Simulation summary

[HSE06] Al2SiO5/GaN(0001), added S atom (bonded to 3 Ga at 2.23 to 2.26 Å; 0.6 Å into the GaN from the interface at the N face (000-1) of GaN) at an N dangling bond (backed by three Ga) with S in place of the N (charge +1; spin moment 1 μB; 0.6 Å into the GaN from the interface at the N face (000-1) of GaN) in a stack (remark: one small model of the interface; its carriers may lie in a trap of the stack's own): IAO partial charge on S in the ground state = -0.15 e